{"compound": "B5PAsSb3", "space_group": "R3m", "system": "(10-10) biaxial strain, ε∥ = +1.5%, ε⊥ = 0", "method": "optB86b-vdW", "calculated direct gap Eg,dir [eV]": 0.915}